Computed values

| compound | system | method | remark | lower limit of log10 of the uptake rate on W(110) over that on fluorinated Si3N4 (150 °C) | lower limit of log10 of the uptake rate on W(110) over that on fluorinated Si3N4 (250 °C) | lower limit of log10 of the uptake rate on W(110) over that on fluorinated Si3N4 (350 °C) | upper limit of log10 of the uptake rate on W(110) over that on fluorinated Si3N4 (150 °C) | upper limit of log10 of the uptake rate on W(110) over that on fluorinated Si3N4 (250 °C) | upper limit of log10 of the uptake rate on W(110) over that on fluorinated Si3N4 (350 °C) |
|---|---|---|---|---|---|---|---|---|---|
| bare W(110) versus amorphous Si3N4 with 4.3 F and 4.3 NH per nm² | initial uptake of tetrakis(dimethylamido)hafnium with no inhibitor, precursor at 10 Pa | transition-state theory on rev-vdW-DF2//r2SCAN+rVV10 (no better than guessing on published processes) | this method missed its lab check on sticking probabilities; first steps on ideal surfaces, not a film's selectivity; one patch of a glass that a learned potential made; the limits are for a further step that takes 1 s or no time; the slab has a lower form; this approach missed its lab check on selectivity; uptake on W(110) may be too high | 1.5 | 3.0 | 4.0 | 3.1 | 4.4 | 5.3 |